Relaxed structures from a DFT study of Al(CH3)2Cl adsorbed on Al/Ir-terminated IrAl(110) precovered with 2.9 PF3 per nm²

They can include metastable forms and reference structures, such as a clean host or a free molecule. Learned potentials proposed many of the starting structures, and made any amorphous part.

A slab (Al33C2ClF9H6Ir32P3), relaxed in rev-vdW-DF2 with the first 32 atoms held:
86
Lattice="10.4141 0 0 -3.4714 9.8185 0 0 0 25" pbc="T T F"
Ir 0.868 1.227 6
Al 3.471 1.227 6
Ir 6.075 1.227 6
Al 8.678 1.227 6
Al 0 3.682 6
Ir 2.603 3.682 6
Al 5.207 3.682 6
Ir 7.81 3.682 6
Ir -0.868 6.136 6
Al 1.736 6.136 6
Ir 4.339 6.136 6
Al 6.943 6.136 6
Al -1.736 8.591 6
Ir 0.868 8.591 6
Al 3.471 8.591 6
Ir 6.075 8.591 6
Al 0 0 8.126
Ir 2.603 0 8.126
Al 5.207 0 8.126
Ir 7.81 0 8.126
Ir -0.868 2.455 8.126
Al 1.736 2.455 8.126
Ir 4.339 2.455 8.126
Al 6.943 2.455 8.126
Al -1.736 4.909 8.126
Ir 0.868 4.909 8.126
Al 3.471 4.909 8.126
Ir 6.075 4.909 8.126
Ir -2.603 7.364 8.126
Al 0 7.364 8.126
Ir 2.603 7.364 8.126
Al 5.207 7.364 8.126
Ir 0.823 1.253 10.232
Ir 6.017 1.267 10.23
Ir 7.846 3.656 10.238
Al 1.757 6.149 10.246
Ir 4.368 6.124 10.201
Ir 0.857 8.601 10.18
Al 3.481 8.593 10.224
Ir 6.114 8.551 10.221
Al 3.451 1.229 10.258
Al 8.661 1.209 10.254
Al 0.006 3.686 10.289
Ir 2.601 3.687 10.275
Al 5.211 3.693 10.279
Ir -0.851 6.124 10.258
Al 6.96 6.143 10.302
Al -1.74 8.585 10.28
Ir 2.635 7.39 12.222
Ir 4.314 9.802 12.233
Ir 2.602 0.025 12.26
Ir 6.129 4.95 12.344
Al 1.71 2.449 12.417
Al 6.912 2.473 12.417
Al -1.723 4.888 12.422
Al 3.566 4.967 12.422
Al 0.026 7.432 12.373
Al 1.748 9.782 12.444
Al 6.925 9.75 12.384
Ir 4.305 2.444 12.507
Ir 9.524 2.403 12.505
Ir 0.915 4.974 12.504
Ir -2.55 7.399 12.528
Al 5.152 7.408 12.725
P 9.386 1.917 14.621
P 1.104 5.368 14.638
Al 6.655 5.846 14.567
C -2.091 7.87 14.636
P 4.257 2.18 14.661
H -1.56 8.837 14.663
F 9.754 0.452 15.119
H -1.436 7.142 15.127
F 1.548 6.796 15.155
Cl 4.938 7.255 15.164
F 5.135 1.052 15.345
H 7.431 8.031 15.262
F 2.901 1.807 15.387
F 8.012 2.031 15.396
F 2.096 4.533 15.539
F 4.687 3.357 15.616
F -0.165 5.254 15.574
F -0.131 2.657 15.686
H 8.05 4.405 16.251
C 7.277 5.18 16.299
H 6.404 4.751 16.813
H 7.656 6.006 16.92

A slab (Al33C2ClF9H6Ir32P3), relaxed in rev-vdW-DF2 with the first 32 atoms held:
86
Lattice="10.4141 0 0 -3.4714 9.8185 0 0 0 25" pbc="T T F"
Ir 0.868 1.227 6
Al 3.471 1.227 6
Ir 6.075 1.227 6
Al 8.678 1.227 6
Al 0 3.682 6
Ir 2.603 3.682 6
Al 5.207 3.682 6
Ir 7.81 3.682 6
Ir -0.868 6.136 6
Al 1.736 6.136 6
Ir 4.339 6.136 6
Al 6.943 6.136 6
Al -1.736 8.591 6
Ir 0.868 8.591 6
Al 3.471 8.591 6
Ir 6.075 8.591 6
Al 0 0 8.126
Ir 2.603 0 8.126
Al 5.207 0 8.126
Ir 7.81 0 8.126
Ir -0.868 2.455 8.126
Al 1.736 2.455 8.126
Ir 4.339 2.455 8.126
Al 6.943 2.455 8.126
Al -1.736 4.909 8.126
Ir 0.868 4.909 8.126
Al 3.471 4.909 8.126
Ir 6.075 4.909 8.126
Ir -2.603 7.364 8.126
Al 0 7.364 8.126
Ir 2.603 7.364 8.126
Al 5.207 7.364 8.126
Ir 0.864 1.238 10.187
Ir 6.06 1.24 10.249
Ir 2.652 3.643 10.235
Al 0.01 3.697 10.241
Ir 7.822 3.683 10.187
Ir -0.921 6.169 10.235
Ir 4.288 6.169 10.228
Ir 0.916 8.554 10.227
Ir 6.093 8.58 10.25
Al 3.468 1.204 10.269
Al 8.679 1.228 10.275
Al 5.217 3.695 10.269
Al 1.717 6.11 10.27
Al 6.922 6.125 10.27
Al -1.727 8.605 10.268
Al 3.483 8.607 10.302
Ir -0.85 2.481 12.313
Ir 0.846 4.881 12.259
Ir 6.062 4.912 12.27
Ir -0.861 9.808 12.268
Ir 7.831 0.038 12.377
Al 0.043 0.067 12.418
Al 6.988 2.519 12.418
Al 3.461 4.888 12.415
Al -0.017 7.349 12.413
Al 5.191 7.351 12.418
Al 1.727 9.8 12.418
Al 1.7 2.433 12.497
Ir 4.347 2.432 12.504
Al 8.668 4.87 12.495
Ir 2.584 7.336 12.514
Ir 7.784 7.37 12.505
P 4.386 2.455 14.676
P 2.507 7.226 14.689
P -2.595 7.41 14.677
Cl 8.084 0.331 14.853
Al 9.456 2.337 14.872
H 1.407 1.227 15.349
H 7.599 4.183 15.335
F 5.758 2.598 15.431
F 1.69 6.074 15.386
F -1.27 7.014 15.443
F -2.854 8.761 15.438
F 3.853 1.216 15.482
F 3.617 3.591 15.46
F 6.807 6.528 15.493
F 3.843 7.054 15.508
F 1.905 8.431 15.509
C 0.69 1.885 15.855
C 8.444 3.715 15.855
H 1.194 2.844 16.071
H -1.242 4.505 16.112
H 0.449 1.419 16.825
H 8.06 3.307 16.805

A slab (Al33C2ClF9H6Ir32P3), relaxed in rev-vdW-DF2 with the first 32 atoms held:
86
Lattice="10.4141 0 0 -3.4714 9.8185 0 0 0 25" pbc="T T F"
Ir 0.868 1.227 6
Al 3.471 1.227 6
Ir 6.075 1.227 6
Al 8.678 1.227 6
Al 0 3.682 6
Ir 2.603 3.682 6
Al 5.207 3.682 6
Ir 7.81 3.682 6
Ir -0.868 6.136 6
Al 1.736 6.136 6
Ir 4.339 6.136 6
Al 6.943 6.136 6
Al -1.736 8.591 6
Ir 0.868 8.591 6
Al 3.471 8.591 6
Ir 6.075 8.591 6
Al 0 0 8.126
Ir 2.603 0 8.126
Al 5.207 0 8.126
Ir 7.81 0 8.126
Ir -0.868 2.455 8.126
Al 1.736 2.455 8.126
Ir 4.339 2.455 8.126
Al 6.943 2.455 8.126
Al -1.736 4.909 8.126
Ir 0.868 4.909 8.126
Al 3.471 4.909 8.126
Ir 6.075 4.909 8.126
Ir -2.603 7.364 8.126
Al 0 7.364 8.126
Ir 2.603 7.364 8.126
Al 5.207 7.364 8.126
Ir 0.824 1.257 10.224
Ir 6.038 1.25 10.232
Ir 2.653 3.643 10.232
Ir 4.346 6.131 10.22
Ir -0.902 6.163 10.23
Ir 0.887 8.578 10.19
Ir 6.129 8.558 10.232
Al 3.466 1.206 10.256
Al 8.667 1.211 10.271
Al 0.013 3.7 10.269
Al 5.219 3.692 10.284
Ir 7.833 3.665 10.254
Al 1.738 6.122 10.253
Al 6.938 6.12 10.283
Al -1.716 8.603 10.254
Al 3.488 8.596 10.253
Ir 0.895 4.904 12.265
Ir 6.149 4.854 12.338
Ir 2.641 7.349 12.318
Ir -0.864 9.814 12.25
Ir 4.361 9.801 12.269
Al 1.745 2.448 12.413
Al 6.958 2.412 12.445
Al -1.687 4.899 12.438
Al 0.093 7.372 12.442
Al 5.21 7.363 12.441
Al 1.76 9.735 12.439
Al -3.454 9.803 12.419
Ir -0.847 2.441 12.509
Ir 4.356 2.404 12.488
Al 3.468 4.913 12.453
Ir -2.552 7.358 12.485
Cl 5.15 5.57 14.597
P 4.226 2.19 14.654
P 9.542 2.402 14.681
P -2.369 7.417 14.658
Al 2.986 7.215 14.818
H 4.578 9.262 15.182
F 4.105 0.738 15.276
F -1.109 8.121 15.303
F 8.18 2.175 15.441
H 1.643 5.054 15.389
F -0.023 1.314 15.451
F 3.025 2.833 15.455
F -0.391 3.655 15.498
F 8.152 6.062 15.46
F 5.394 2.688 15.58
F 6.959 8.115 15.559
C 3.829 8.717 15.778
C 1.902 5.987 15.906
H 3.044 9.444 16.055
H 0.954 6.481 16.183
H 4.309 8.383 16.713
H 2.423 5.733 16.844

A slab (Al33C2ClF9H6Ir32P3), relaxed in rev-vdW-DF2 with the first 32 atoms held:
86
Lattice="10.4141 0 0 -3.4714 9.8185 0 0 0 25" pbc="T T F"
Ir 0.868 1.227 6
Al 3.471 1.227 6
Ir 6.075 1.227 6
Al 8.678 1.227 6
Al 0 3.682 6
Ir 2.603 3.682 6
Al 5.207 3.682 6
Ir 7.81 3.682 6
Ir -0.868 6.136 6
Al 1.736 6.136 6
Ir 4.339 6.136 6
Al 6.943 6.136 6
Al -1.736 8.591 6
Ir 0.868 8.591 6
Al 3.471 8.591 6
Ir 6.075 8.591 6
Al 0 0 8.126
Ir 2.603 0 8.126
Al 5.207 0 8.126
Ir 7.81 0 8.126
Ir -0.868 2.455 8.126
Al 1.736 2.455 8.126
Ir 4.339 2.455 8.126
Al 6.943 2.455 8.126
Al -1.736 4.909 8.126
Ir 0.868 4.909 8.126
Al 3.471 4.909 8.126
Ir 6.075 4.909 8.126
Ir -2.603 7.364 8.126
Al 0 7.364 8.126
Ir 2.603 7.364 8.126
Al 5.207 7.364 8.126
Ir 0.823 1.258 10.232
Ir 6.026 1.261 10.233
Ir 2.651 3.646 10.235
Ir 7.86 3.651 10.231
Ir -0.864 6.132 10.2
Al 6.944 6.136 10.243
Ir 4.291 6.174 10.234
Al -1.733 8.593 10.249
Ir 0.914 8.556 10.236
Ir 6.069 8.595 10.193
Al 3.455 1.204 10.28
Al 8.665 1.217 10.273
Al 0.014 3.694 10.275
Al 5.225 3.708 10.272
Al 1.726 6.116 10.273
Al 3.477 8.609 10.27
Ir 7.799 0.002 12.274
Ir 0.877 4.897 12.28
Ir 6.108 4.951 12.256
Ir -2.603 7.36 12.26
Ir -0.886 9.786 12.273
Al 5.189 0.001 12.419
Al 1.732 2.431 12.433
Al 6.941 2.476 12.41
Al 3.492 4.912 12.409
Ir 9.541 2.442 12.508
Ir 4.348 2.47 12.51
Al -1.733 4.947 12.519
Al -0.049 7.344 12.479
Ir 2.605 7.361 12.515
Al 5.257 7.381 12.476
Al 6.948 9.764 12.466
P 9.46 2.285 14.675
P 4.381 2.506 14.68
P 2.626 7.356 14.664
F 9.483 0.852 15.345
H -1.263 9.537 15.319
F 5.181 3.631 15.436
F 4.965 1.27 15.481
F 3.032 2.644 15.486
F 8.2 2.831 15.456
F 2.578 6.018 15.496
F 1.408 8.09 15.496
F 3.768 8.065 15.485
F 0.163 2.94 15.562
Cl -1.016 5.969 15.688
C -1.337 9.316 16.4
H -2.409 9.179 16.617
Al -0.352 7.692 16.828
H 2.48 0.381 16.958
H 1.349 6.407 18.259
C 0.693 7.276 18.418
H 1.32 8.127 18.727
H 0.036 7.033 19.269

A slab (Al33C2ClF9H6Ir32P3), relaxed in rev-vdW-DF2 with the first 32 atoms held:
86
Lattice="10.4141 0 0 -3.4714 9.8185 0 0 0 25" pbc="T T F"
Ir 0.868 1.227 6
Al 3.471 1.227 6
Ir 6.075 1.227 6
Al 8.678 1.227 6
Al 0 3.682 6
Ir 2.603 3.682 6
Al 5.207 3.682 6
Ir 7.81 3.682 6
Ir -0.868 6.136 6
Al 1.736 6.136 6
Ir 4.339 6.136 6
Al 6.943 6.136 6
Al -1.736 8.591 6
Ir 0.868 8.591 6
Al 3.471 8.591 6
Ir 6.075 8.591 6
Al 0 0 8.126
Ir 2.603 0 8.126
Al 5.207 0 8.126
Ir 7.81 0 8.126
Ir -0.868 2.455 8.126
Al 1.736 2.455 8.126
Ir 4.339 2.455 8.126
Al 6.943 2.455 8.126
Al -1.736 4.909 8.126
Ir 0.868 4.909 8.126
Al 3.471 4.909 8.126
Ir 6.075 4.909 8.126
Ir -2.603 7.364 8.126
Al 0 7.364 8.126
Ir 2.603 7.364 8.126
Al 5.207 7.364 8.126
Ir 0.872 1.216 10.187
Ir 7.804 3.69 10.184
Ir 4.359 6.133 10.203
Ir 0.859 8.592 10.189
Al 3.47 1.224 10.255
Ir 6.071 1.23 10.265
Al 8.68 1.234 10.26
Al -0.003 3.67 10.256
Ir 2.605 3.68 10.264
Al 5.207 3.685 10.263
Ir -0.855 6.13 10.257
Al 1.754 6.143 10.259
Al 6.951 6.165 10.288
Al -1.749 8.578 10.279
Al 3.47 8.578 10.271
Ir 6.057 8.592 10.269
Ir 2.612 0.008 12.26
Ir -0.868 2.455 12.26
Ir 6.119 4.954 12.306
Ir 2.608 7.356 12.271
Al 0.014 0.017 12.41
Al 1.688 2.418 12.404
Al 6.957 2.55 12.416
Al -1.722 4.881 12.408
Al 3.551 4.951 12.421
Al 0.023 7.39 12.421
Al 1.725 9.762 12.411
Ir 7.811 0.033 12.491
Ir 4.323 2.434 12.488
Ir 0.895 4.91 12.486
Ir -2.558 7.415 12.523
Al 5.153 7.359 12.7
Al 6.767 5.766 14.523
P 7.857 0.411 14.631
P 4.12 2.223 14.635
P 1.014 4.995 14.647
C -2.193 8.01 14.62
H -1.61 8.949 14.638
F 7.425 1.852 15.162
H -1.585 7.28 15.168
H 7.304 8.221 15.186
F 2.676 2.209 15.297
Cl 5.01 6.957 15.255
F 9.22 0.345 15.431
F 4.629 0.912 15.363
F 2.427 5.008 15.358
F 0.422 6.233 15.44
F 0.358 3.862 15.522
F 4.779 3.264 15.617
F 3.501 9.41 15.635
H 8.437 4.279 15.858
C 7.637 4.992 16.096
H 6.862 4.438 16.65
H 8.041 5.76 16.773

A slab (Al32F9Ir32P3), relaxed in rev-vdW-DF2 with the first 32 atoms held:
76
Lattice="10.4141 0 0 -3.4714 9.8185 0 0 0 25" pbc="T T F"
Ir 0.868 1.227 6
Al 3.471 1.227 6
Ir 6.075 1.227 6
Al 8.678 1.227 6
Al 0 3.682 6
Ir 2.603 3.682 6
Al 5.207 3.682 6
Ir 7.81 3.682 6
Ir -0.868 6.136 6
Al 1.736 6.136 6
Ir 4.339 6.136 6
Al 6.943 6.136 6
Al -1.736 8.591 6
Ir 0.868 8.591 6
Al 3.471 8.591 6
Ir 6.075 8.591 6
Al 0 0 8.126
Ir 2.603 0 8.126
Al 5.207 0 8.126
Ir 7.81 0 8.126
Ir -0.868 2.455 8.126
Al 1.736 2.455 8.126
Ir 4.339 2.455 8.126
Al 6.943 2.455 8.126
Al -1.736 4.909 8.126
Ir 0.868 4.909 8.126
Al 3.471 4.909 8.126
Ir 6.075 4.909 8.126
Ir -2.603 7.364 8.126
Al 0 7.364 8.126
Ir 2.603 7.364 8.126
Al 5.207 7.364 8.126
Ir 0.864 1.225 10.196
Ir 7.814 3.684 10.198
Ir -0.813 6.098 10.234
Ir 4.342 6.14 10.198
Al 6.953 6.15 10.248
Al -1.745 8.577 10.248
Ir 0.868 8.586 10.196
Ir 6.021 8.629 10.235
Al 3.464 1.216 10.273
Ir 6.069 1.231 10.265
Al 8.677 1.24 10.272
Al -0.001 3.668 10.272
Ir 2.61 3.677 10.265
Al 5.217 3.695 10.274
Al 1.749 6.138 10.273
Al 3.459 8.585 10.273
Ir 9.542 2.452 12.28
Ir 6.102 4.944 12.271
Ir 2.604 7.358 12.281
Ir 7.81 7.361 12.256
Ir -0.888 9.789 12.269
Al 1.697 2.402 12.424
Al 6.961 2.516 12.428
Al 3.526 4.945 12.428
Al 1.7 9.763 12.424
Ir 7.799 0.012 12.495
Ir 4.334 2.444 12.487
Ir 0.887 4.902 12.495
Al 8.661 4.921 12.487
Al 5.226 7.349 12.488
Al -0.023 7.388 12.474
Al -3.439 9.804 12.475
P 4.236 2.307 14.65
P 7.916 0.058 14.662
P 0.894 5.031 14.662
F 4.752 1 15.379
F 7.597 1.397 15.439
F 2.831 2.36 15.379
F 2.264 5.182 15.437
F 0.146 6.225 15.383
F 5.821 9.573 15.38
F 4.981 3.359 15.549
F 0.282 3.865 15.523
F 3.553 8.905 15.521
